Computed values

We ran HSE06+D3(BJ) on a 2D sheet of NiTaTe$_{2}$ in Pmna, orthorhombic (2 ML) and found that its theoretical VBM–CBM gap is 0.00 eV.
We ran DFT-r2SCAN on Ge$_{2}$S$_{3}$Sn in P2$_{1}$/m, monoclinic (remark: doubtful: so small a gap may close between the k-points) and found that its theoretical VBM–CBM gap is 0.09 eV.
When a (110)-oriented film of AlFeHfRh (~9 Å thick, outermost Al replaced by In) is calculated with HSE12, the theoretical VBM–CBM gap is 0.00 eV.
When the (010) face of CKNSe in Pbcm, orthorhombic (film thickness 13.4 Å) is calculated with DFT-PBEsol, the theoretical VBM–CBM gap is 3.62 eV.
When the (100) face of C$_{4}$Hf$_{5}$N in C2/m, monoclinic (film thickness 18.7 Å) is calculated with DFT-HSE06, the theoretical VBM–CBM gap is 0.00 eV.
We ran DFT-HSE06 on a (100)-oriented film of Ir$_{3}$Mg$_{2}$Zn$_{6}$ (roughly 9 angstroms thick, using the ordered phase's crystallographic axes, outermost magnesium atoms replaced by calcium) and found that its theoretical VBM–CBM gap is 0.00 eV.
We ran DFT-HSE06 on Ga$_{3}$InLa$_{4}$ in R$\bar{3}$m, rhombohedral and found that its theoretical VBM–CBM gap is 0.00 eV.
When the (010) face of BPd$_{2}$ in Pnnm, orthorhombic (film thickness 10.2 Å) is calculated with HSEsol, the theoretical VBM–CBM gap is 0.00 eV.
We ran HSE06+D3(BJ) on a 2D sheet of Hf$_{3}$PtS$_{8}$ in P2/m, monoclinic (2 ML) and found that its theoretical VBM–CBM gap is 1.93 eV.
We ran DFT-HSE06 on the (100) face of CuFePt in Imm2, orthorhombic (film thickness 4.0 Å) and found that its theoretical VBM–CBM gap is 0.00 eV.
When the (001) face of N$_{4}$TaZr$_{4}$ in I4/m, tetragonal (film thickness 6.9 Å) is calculated with HISS, the theoretical VBM–CBM gap is 0.00 eV.
When the (100) face of CuMg$_{2}$Sc in I4/mmm, tetragonal (film thickness 4.5 Å) is calculated with DFT-HSE06, the theoretical VBM–CBM gap is 0.00 eV.
When the (100) face of FeGaNbNi in I$\bar{4}$m2, tetragonal (film thickness 7.7 Å) is calculated with DFT-HSE06, the theoretical VBM–CBM gap is 0.00 eV.
We ran r2SCAN+D3(BJ)-ATM on V5Al in Cmmm and found that its theoretical VBM–CBM gap is 0.00 eV.
We ran HSE12s on Ge$_{4}$SiSn in Cm, monoclinic and found that its theoretical VBM–CBM gap is 0.75 eV.
We ran DFT-r2SCAN on Al7InP8 in P-3m1 and found that its theoretical VBM–CBM gap is 0.00 eV.
We ran vdW-DF-cx on a (110)-oriented film of NSZr$_{4}$ (~8 Å thick ({100} of the parent tetragonal lattice), outermost S replaced by Te) and found that its theoretical VBM–CBM gap is 0.00 eV.
When the (001) face of Au$_{8}$Ga$_{2}$Sc in C2/m, monoclinic (film thickness 13.0 Å) is calculated with DFT-HSE06, the theoretical VBM–CBM gap is 0.00 eV.
When the (10$\bar{1}$0) face of In$_{2}$OTi$_{6}$ in P$\bar{3}$m1, trigonal (film thickness 20.3 Å) is calculated with DFT (LDA), the theoretical VBM–CBM gap is 0.00 eV.
When a (110)-oriented film of AuBa$_{2}$P (≈8-Å-thick layer, indices in the ordered crystal's lattice basis) is calculated with HISS, the theoretical VBM–CBM gap is 0.72 eV.
We ran DFT-HSE06 on the (110) face of AuCaZn$_{3}$ in Cmcm, orthorhombic (film thickness 10.2 Å) and found that its theoretical VBM–CBM gap is 0.00 eV.
When the (110) face of CN$_{4}$VZr$_{4}$ in I4mm, tetragonal (film thickness 9.0 Å) is calculated with DFT-HSE06, the theoretical VBM–CBM gap is 0.00 eV.
When a (11$\bar{2}$0)-oriented film of Al$_{2}$Ge$_{2}$La (~8 Å thick) is calculated with DFT-HSE06, the theoretical VBM–CBM gap is 0.00 eV.
When the (010) surface of La3NPBi in P21/m (8.6 Å film) is calculated with optPBE-vdW, the theoretical VBM–CBM gap is 0.50 eV.